{"formula": "tetragonal Y4AsS3", "sg": "No. 139", "xc": "r2SCAN meta-GGA", "stiffness matrix element C11 [GPa]": 227, "stiffness matrix element C12 [GPa]": 27.6, "stiffness matrix element C13 [GPa]": 27.5, "stiffness matrix element C33 [GPa]": 226, "stiffness matrix element C44 [GPa]": 35.4, "stiffness matrix element C66 [GPa]": 35.7}
{"formula": "tetragonal MgZr5", "sg": "No. 123", "xc": "r2SCAN meta-GGA", "stiffness matrix element C11 [GPa]": 132, "stiffness matrix element C12 [GPa]": 34.0, "stiffness matrix element C13 [GPa]": 60.7, "stiffness matrix element C33 [GPa]": 94.6, "stiffness matrix element C44 [GPa]": 51.3, "stiffness matrix element C66 [GPa]": 24.7}
{"formula": "Rb10Se4S", "sg": "I4/m", "xc": "r2SCAN+rVV10", "stiffness matrix element C11 [GPa]": 26.5, "stiffness matrix element C12 [GPa]": 12.2, "stiffness matrix element C13 [GPa]": 11.6, "stiffness matrix element C33 [GPa]": 27.2, "stiffness matrix element C44 [GPa]": 6.0, "stiffness matrix element C66 [GPa]": 6.7}
{"formula": "aragonite-type lead carbonate", "xc": "r2SCAN meta-GGA", "stiffness matrix element C44 [GPa]": 24.2, "stiffness matrix element C55 [GPa]": 27.8, "stiffness matrix element C66 [GPa]": 19.1}
{"formula": "tetragonal Ti4FeIr3", "sg": "No. 139", "xc": "r2SCAN meta-GGA", "stiffness matrix element C11 [GPa]": 319, "stiffness matrix element C12 [GPa]": 137, "stiffness matrix element C13 [GPa]": 190, "stiffness matrix element C33 [GPa]": 291, "stiffness matrix element C44 [GPa]": 91.1, "stiffness matrix element C66 [GPa]": 35.3}
{"formula": "orthorhombic BaB4S7", "sg": "No. 31", "xc": "r2SCAN meta-GGA", "stiffness matrix element C11 [GPa]": 121, "stiffness matrix element C12 [GPa]": 44.7, "stiffness matrix element C13 [GPa]": 31.9, "stiffness matrix element C22 [GPa]": 152, "stiffness matrix element C23 [GPa]": 21.7, "stiffness matrix element C33 [GPa]": 159}
{"formula": "monoclinic La2IrZn2", "sg": "No. 12", "xc": "r2SCAN meta-GGA", "stiffness matrix element C44 [GPa]": 28.8, "stiffness matrix element C55 [GPa]": 20.8, "stiffness matrix element C66 [GPa]": 18.7, "stiffness matrix element C15 [GPa]": 5.3, "stiffness matrix element C25 [GPa]": 3.3, "stiffness matrix element C35 [GPa]": 8.5}
{"formula": "tetragonal CaMgGa3", "sg": "No. 119", "xc": "r2SCAN meta-GGA", "stiffness matrix element C11 [GPa]": 103, "stiffness matrix element C12 [GPa]": 36.1, "stiffness matrix element C13 [GPa]": 23.2, "stiffness matrix element C33 [GPa]": 131, "stiffness matrix element C44 [GPa]": 45.3, "stiffness matrix element C66 [GPa]": 36.5}